Simulation summary

According to HSE06-D3(BJ)//r2SCAN+rVV10, tris(tert-butoxy)(hydroxy)silane adsorbed on a full inhibitor layer of (dimethylamino)trimethylsilane (bound by SiMe3(NMe2) + H* → SiC3H9* + C2H7N; 2.8 per nm²), less one molecule per cell, on non-crystalline SiO2 with 4.1 surface OH groups per square nanometer (in-plane cell area 1.45 nm²) (remark: not checked against measurements; one patch of a glass that a learned potential made; the slab has a lower form) has a molecular adsorption energy (negative if bound) of -1.00 eV.